DFT results

bilayer LaOI
functional: r²SCAN+rVV10
interlayer separation energy: 0.255 J/m^2
shear stiffness Ks: 18.4 GPa/nm
interlayer gap d_gap (nucleus to nucleus): 3.05 angstrom

TbZn(110) on top of Bi2MgO6(110)
functional: r²SCAN+rVV10 with HSE06 band edges
remark: this method failed a lab check: a barrier's change between two metals on one substrate; 4f levels left out
φBn: -1.10 eV
φBp: 2.17 eV

Fm-3m NaCl(110) on P-43m Cu3VS4(110), fit 2
functional: r²SCAN+rVV10
work of interfacial separation: 0.686 J/m^2
shortest nearest-neighbour distance across the interface: 2.20 angstrom
interface dipole barrier: -0.382 eV

Fm-3m Au(111) on I-42m Cu2ZnGeSe4(103)
functional: r²SCAN+rVV10 with HSE06 band edges
remark: this method failed a lab check: a barrier's change between two metals on one substrate
φBn: 0.316 eV
φBp: 0.479 eV

P6/mmm TaB2(10-11) on P63/mmc Zr2InN(0001)
functional: r²SCAN+rVV10
work of interfacial separation: 4.53 J/m^2
shortest nearest-neighbour distance across the interface: 2.39 angstrom
contact potential: -0.0705 eV

Fm-3m LaTe(100) on R-3m CaCN2(11-20)
functional: r²SCAN+rVV10
remark: this method failed a lab check: work of separation
work of interfacial separation: 0.543 J/m^2

P-3m1 Mg3Sb2(0001) on P63/mmc Al5C3N(0001)
functional: r²SCAN+rVV10 with HSE06 band edges
valence band discontinuity ΔEv (positive if higher in Mg3Sb2): 1.56 eV
conduction band discontinuity ΔEc (positive if higher in Mg3Sb2): -0.227 eV

film of YScO3(001) on BaB2Se6(001)
functional: r²SCAN+rVV10
work of interfacial separation: 0.320 J/m^2
shortest nearest-neighbour distance across the interface: 2.65 angstrom
interface dipole barrier: -1.01 eV

film of Cu3Sn(021) on hexagonal CdSe(10-10)
functional: r²SCAN+rVV10
shortest nearest-neighbour distance across the interface: 2.46 angstrom
interface dipole barrier: -0.344 eV

film of LuPd(110) on Lu2O3(110)
functional: r²SCAN+rVV10
shortest nearest-neighbour distance across the interface: 2.08 angstrom
interface dipole barrier: 2.02 eV

film of Rb2Se3(010) on Si(110), coincidence cell 3
functional: r²SCAN+rVV10
work of interfacial separation: 0.797 J/m^2
shortest nearest-neighbour distance across the interface: 2.40 angstrom
interface dipole barrier: -2.98 eV

P63/mmc Li3As(0001) on F-43m CdS(111)A
functional: r²SCAN+rVV10
work of interfacial separation: 1.17 J/m^2
shortest nearest-neighbour distance across the interface: 2.47 angstrom
interface dipole barrier: -1.07 eV